We ran SevenNet-0 (machine-learned potential) on tetragonal Ir2Mg2NbTiZn2 (P-4m2) and found that its volume per atom is 16 Å³/atom.
We ran PBEsol on tetragonal P2PbPd7 (I4/mmm) ((001) in-plane biaxial strain of -2.4%) and found that its volume per atom is 15 Å³/atom.
We ran HSE06 on orthorhombic AgAl4Pt2Ru (Pmmm) and found that its volume per atom is 14 Å³/atom.
We ran vdW-DF on rhombohedral CaI6Li2Mg (R3) and found that its volume per atom is 36 Å³/atom.